Computed values

DFT-HSE06 predicts that a gadolinium-on-titanium substitution in anatase titanium(IV) oxide has a nearest-neighbour Gd–O distance, charge state +2 of 2.12 Å, an off-center displacement of Gd (charge state +2) of 0.15 Å, a nearest-neighbour Gd–O distance, charge state +1 of 2.15 Å and an off-center displacement of Gd (charge state +1) of 0.14 Å. HSE06 on r2SCAN geometries gives an interstitial Ga atom in Si-rich hydrogenated amorphous silicon nitride (a-SiN:H) containing 13 at.% H (EF − E_VBM = Eg/2) (remark: not checked against measurements; the glass is a bond-switching model) an equilibrium charge state of 1 e. harmonic transition-state theory on optB88-vdW//rev-vdW-DF2 predicts that the reaction H2O* + O* → 2 OH* on Al/Cu-terminated θ-CuAl2(101) (remark: the same calculation in rev-vdW-DF2 missed its lab check on barriers) has a log10 of the forward rate coefficient in s⁻¹ per surface site at 200 °C, for unit coverages of the reactants of 11.4, a log10 of the forward rate coefficient in s⁻¹ per surface site at 300 °C, for unit coverages of the reactants of 11.5, a log10 of the forward rate coefficient in s⁻¹ per surface site at 400 °C, for unit coverages of the reactants of 11.5 and a log₁₀(k_−1/s⁻¹), reverse step, per site with θ = 1 for each reacting adsorbate, T = 300 °C of 10.2. RPBE//r2SCAN+rVV10 gives the reaction AsH3(g) + CH3* → AsH2* + CH4(g) (exchange with a surface group; the molecule's H atom bonds to the surface group's C atom, and the rest of the molecule stays on the surface) at a surface Ga atom on GaAs (110) surface, otherwise clean (H adsorbed on a neighbouring As atom, 1.35 nm² slab cell) (remark: not checked against measurements) an activation energy from the adsorbed state of 1.10 eV, a transition-state energy relative to the separated reactants of 1.08 eV and an Eb,rev referenced to the adsorbed products of 1.75 eV. DD-PBE0 on r2SCAN geometries predicts that an additional indium atom in the amorphous La2O3 matrix (for q = 0, averaged over cells with only the lowest-energy site of each counted) (remark: not checked against measurements; a learned potential made the glass; the glass settled further in some cells; charge or spin leaves the guest in some cells; this method may prefer other sites) has an E_sol (ref. free In atom) of -1.40 eV. LAK on r2SCAN geometries gives an O atom (bonded to 3 In and 1 Zn; 2.70 Å from the defect) at an O vacancy holding two H (charge 0; as two H on metals; the missing O was bonded to 3 In and 1 Zn; nearest metals Zn at 1.9 Å, In at 2.1 Å, In at 2.2 Å, In at 2.8 Å and In at 3.0 Å) in amorphous ternary oxide containing indium and zinc in a mole ratio of 1 to 1 (remark: such values missed their lab check; a learned potential made the glass) a ¹⁷O quadrupole coupling C_Q (eQV_zz/h) of -2.15 MHz. PBEsol ΔSCF on r2SCAN geometries gives a gallium-on-aluminum substitution next to a silicon-on-aluminum substitution in alpha-aluminum(III) oxide (R-3c) (charge -1, atom: Si with 6 O at 1.79 to 1.86 Å, part of the defect) (remark: such values missed their lab check; the frozen core may make Si's shifts 10 to 20% too large) a Si 2p binding energy minus that of silicon substituting for aluminum in charge state +1 of -1.07 eV. LDA on rescaled PBEsol geometries gives the Co solute atom at the (100) surface of copper (Fm-3m) (Co adsorbed on the terrace of unreconstructed stepped (9 -1 1), with 11.4 Å terraces and step edges parallel to [011], one adatom every 7.6 Å along the step direction) a μ(Co) of 1.7 Bohr magnetons. rev-vdW-DF2//r2SCAN+rVV10 gives the reaction B(C2H5)3(g) + H* → B(C2H5)2* + C2H6(g) (exchange with a surface group; the molecule's C atom bonds to the surface group's H atom, and the rest of the molecule stays on the surface) at a surface Al atom on hydrogen-covered AlN(0001) (H on three of every four top atoms, 1.00 nm² cell) (remark: not checked against measurements) an activation energy from the adsorbed state of 1.26 eV, a transition-state energy relative to the separated reactants of 0.31 eV, a reverse activation barrier Ea,r with respect to the adsorbed products of 0.95 eV and an overall activation energy (maximum energy increase from any state to any later state, including desorption) of 1.26 eV. DFT-HSE06 predicts that a Si dangling bond (backed by two O and one Si) with P in place of the Si near the interface of SiO2 on Si(111) (1.4 angstroms inside the SiO2 (amorphous) from interface 1) (remark: one site in one model) has a net magnetic moment (spin only) in charge state -1 of 1 Bohr magnetons, a nearest-neighbor distance of the P atom, to O, charge state -1 of 1.686 Å, a partial charge of the phosphorus atom from intrinsic atomic orbitals, charge state -1 of 0.45 e and a largest atomic Hirshfeld spin population, on P, charge state -1 of 0.69 Bohr magnetons. r2SCAN on HSE06 geometries gives an iron-on-gallium substitution next to a silicon-on-gallium substitution in wurtzite gallium mononitride (charge +1, spin 5/2, about C1 symmetry, nucleus: Ga with 4 N at 1.94 to 1.96 Å, 3.2 Å from the atom with the most spin) a Voronoi spin population of the atom of 0.011 electrons. rev-vdW-DF2 + harmonic transition-state theory predicts that inward diffusion of B at the Rh(100) surface (1.7 B atoms/nm², from its most stable site on the surface to that up to 2.15 Å deep) (remark: not checked against measurements) has a log₁₀(k/s⁻¹) at 200 °C of -0.7, a log₁₀(k/s⁻¹) at 300 °C of 1.7 and a log₁₀(k/s⁻¹) at 400 °C of 3.4. HSE06 ΔSCF on r2SCAN+rVV10 geometries gives a C atom (in C2H5; bonded to 2 H and C, and to Zn of the surface) of reacted ZnEt2 (split into C2H5Zn (on O) and C2H5 (on Zn)) on hydroxylated (0001) surface of wurtzite ZnO with 5.6 bridging OH groups per nm² (surface coverage 0.92 nm⁻²) (remark: not checked against measurements; the slab has an unscreened polarization field; other products may be lower) a ΔEB(C 1s) vs. C bonded to 2 H, C and Zn in the free ZnEt2 molecule of -3.08 eV. rev-vdW-DF2 on r2SCAN+rVV10 geometries predicts that the reaction Si-N + H2 → Si-H + H-N of one molecule with one Si-N bond in amorphous Si4O5N2 (mean over 3 typical bonds) (remark: barely checked against measurements; a learned potential made the glass; probably about 0.2 eV too low, to judge by coupled cluster on molecules; at some sites the attacked bond doesn't fully break; at some sites a higher saddle may lie on the way) has an E(TS) − E(free molecule) − E(empty glass) of 2.60 eV and a reaction barrier measured from the molecule's most stable state beside the bond of 2.63 eV. DD-r2SCAN predicts that N on Si's site next to Zn on Si's site in diamond cubic Si (Fd-3m) (net spin 1 μB at charge 0 and 0 μB at charge -1) (remark: such values missed their lab check) has a vertical optical emission energy, conduction band to defect, charge 0 before capture of 0.74 eV and an E_abs for hole photoemission to the valence band from q = 0 (vertical) of 0.40 eV. DFT-PBEsol predicts that the band of the twist of CH2 bonded to C and N (mixed with the wag of CH2 bonded to C and N; the higher in wavenumber of 2 such; one mode per cell) at the reacting site before the step (O)2Hf(NEtMe)2* + H2O → (O)2Hf(NEtMe)(OH)* + HNEtMe (earlier: Hf(NEtMe)4 binds at O-H and loses NEtMe as HNEtMe, then the grafted group loses NEtMe as HNEtMe to another O-H) on amorphous SiO2 surface model (OH coverage = 4.1 nm⁻²) (supercell cross-section 1.5 nm²) (remark: such values missed their lab check in r2SCAN+rVV10; one small patch, and a learned potential made the glass) has a harmonic frequency of 1289 cm^-1. r2SCAN on r2SCAN+rVV10 geometries predicts that a Cl atom (in Cl3Hf; bonded to Hf; one of 2 alike) of reacted HfCl4 (split into Cl3Hf (on F and Ga) and Cl (on Ga)) on fluorinated β-Ga2O3(010), with 2.9 terminal F and 8.7 bridging F per nm² (coverage 0.73 per nm²) (remark: the surface is metastable, as it has a lower form; other products may be lower) has a net Bader charge of the chlorine atom in the ground state of -0.57 e, a Bader charge of Cl with the core hole (hole charge included) of 0.12 e, a Bader electron gain ΔN of the adsorbate in response to core ionization (overestimates the transferred charge) of 0.17 and a CLS_max − CLS_min for Cl 2p3/2 over like atoms (initial state) of 0.15 eV. LAK on r2SCAN geometries gives an O atom (bonded to 3 Ga at 1.84 to 1.96 Å) in amorphous ternary oxide containing gallium and zinc in a mole ratio of 1 to 2 (quenched structure 5, no defects) (remark: such values missed their lab check; a learned potential made the glass) a ¹⁷O quadrupole coupling C_Q (eQV_zz/h) of 3.97 MHz. r2SCAN on HSE06 geometries gives F on C's site next to P on C's site in 4H-SiC (P63mc) (4H polytype, charge +1, spin 1/2, on the quasi-cubic site of C and the quasi-cubic site of C, about C1 symmetry, nucleus: Si with 2 C at 1.86 to 1.89 Å, 1 P at 2.24 Å and 1 Si at 2.48 Å, 3.19 Å from the atom with the most spin) (remark: rough, as it's sensitive to the k-mesh; the isotropic part lacks core polarization) an isotropic part of the ²⁹Si hyperfine tensor of -4.01 MHz and a ²⁹Si anisotropic hyperfine parameter b (with A∥ = a + 2b) of -7.37 MHz. RPBE gives Pt at the Σ11 (113)[1-10] symmetric tilt grain boundary of fcc Ir (0.86 nm² per solute atom) (remark: the same calculation in r2SCAN missed its lab check) a solute segregation energy to the lowest-energy site from a substitutional site in bulk Ir (negative if bound) of -0.17 eV. rev-vdW-DF2 predicts that an ordered monolayer of the carboxylic acid C11H5F17O2 (R-COOH → RCOO* + ½ H2, R = 1H,1H,2H,2H-perfluorodecyl) on (111) face of bare gold (remark: not checked against measurements; without the herringbone reconstruction; a small difference, which magnifies errors) has an energy change per molecule added on taking the packing density from 2.29 to 2.75 per nm² (negative if energy is released) of -0.2 eV and an energy change per molecule added on taking the packing density from 2.75 to 3.43 per nm² (negative if energy is released) of -0.7 eV. r2SCAN + one-dimensional multiphonon theory with HSE06 coupling predicts that As on Ga's site in zinc-blende GaP (F-43m) (net spin 1 μB at charge +1 and 0 μB at charge 0) (remark: other routes probably dominate; such values missed their lab check badly, and real capture can be far faster) has a direct multiphonon hole capture cross-section at 300 K, charge state 0 of 1.4e-24 cm². CCSD(T)//ωB97X-D3(BJ) predicts that the gas-phase ligand exchange WHF5 + SiH4 → WH2F4 + SiH3F (remark: not checked against measurements) has an enthalpy change of the reaction at 298 K of -41.2 kJ/mol. DD-PBE0 on HSE06 geometries gives a titanium-on-hafnium substitution next to a zirconium-on-hafnium substitution in ferroelectric orthorhombic hafnium(IV) oxide (charge -2, spin 1, about C1 symmetry, nucleus: Ti with 7 O at 2.15 to 2.40 Å, part of the defect and with the most spin) (remark: transition-metal guests' couplings missed their lab check; the electron may be partly the host's own; the orbital term is left out, and may be large) a ⁴⁷Ti anisotropic hyperfine coupling b (A∥ = a + 2b) of -1.87 MHz.